Computed values

When Cu substituting for Mn in V3CrMn in C2/c (1 in 6) is calculated with SOGGA (remark: doubtful: it includes the strain energy of another functional's geometry), the substitutional energy is 1.4 eV. We ran AM05 on a Sc_{In} center in tetragonal Mg2AgInTe4 in I-42m (sublattice concentration 1/5) (remark: doubtful: it includes the strain energy of another functional's geometry) and found that its substitutional energy is -1.4 eV. We ran PET-MAD-S 1.6 (machine-learned potential) on an Au_{Rh} center in cubic ZrRh3B in Pm-3m (sublattice concentration 1/24) and found that its substitutional energy is 1.6 eV. We ran SG4 on an In_{Au} center in tetragonal Zr2AuAg in I4/mmm (sublattice concentration 1/8) and found that its substitutional energy is 0.3 eV. We ran r2SCAN+rVV10 on a W_{Si} center (site 2 of 2) in monoclinic SiSe2 in P21/c (sublattice concentration 1/8) (remark: doubtful: it includes the strain energy of another functional's geometry) and found that its substitutional energy is 2.4 eV. We ran HSE06 on an In_{Zn} center in rhombohedral MnZnTi2O6 in R3 (sublattice concentration 1/4) (remark: doubtful: it includes the strain energy of another functional's geometry) and found that its substitutional energy is 1.7 eV. We ran r²SCAN on a Br_{S} center in vysotskite (PdS) in P42/m (sublattice concentration 1/16) and found that its substitutional energy is 0.8 eV. When an Al_{Pt} center (8-fold site) in trigonal Pt2AuZn7 in P3m1 (sublattice concentration 1/6) is calculated with PET-OMat-S (machine-learned potential), the substitutional energy is 1.5 eV. When an Ag_{Zn} center in tetragonal Y2Pd4ZnSi3 in P-4m2 (sublattice concentration 1/4) is calculated with PET-OMAD-S (machine-learned potential), the substitutional energy is 0.9 eV. We ran r2SCAN+D3(BJ)-ATM on a Hf_{Ti} center in cubic TiAl3 (sublattice concentration 1/8) and found that its substitutional energy is 0.1 eV. When a Mo_{Cr} center in tetragonal CaCrNiAs2 in I-4m2 (sublattice concentration 1/5) is calculated with BEEF-vdW (remark: doubtful: it includes the strain energy of another functional's geometry), the substitutional energy is 0.3 eV. When a Cd_{V} center in orthorhombic CaV2O4 in Cmcm (sublattice concentration 1/12) is calculated with r2SCAN+rVV10, the substitutional energy is 2.9 eV. When Zn substituting for Si in NaAlSi in P4/nmm (1 in 8) is calculated with r²SCAN, the substitutional energy is 1.0 eV. When a Sn_{Bi} center in triclinic Sr2HgPBi in P-1 (sublattice concentration 1/6) is calculated with HSE06, the substitutional energy is 0.8 eV. When a Sb_{P} center (9-fold site) in hexagonal MgCo6P4 in P-6m2 (sublattice concentration 1/12) is calculated with PET-MAD-S 1.6 (machine-learned potential), the substitutional energy is 3.1 eV. When a Pb_{Mg} center in tetragonal CaMg2Pd9 in P4/mmm (sublattice concentration 1/4) is calculated with PET-OMat-S (machine-learned potential), the substitutional energy is 0.8 eV.